First-principles data

Compound; Functional; Remark; Insulator density [g/cc]; Insulator's high-frequency relative permittivity ε_∞
4H-SiC covered by a-AlPO4; r²SCAN; a learned potential made the glass; 2.14; 2.07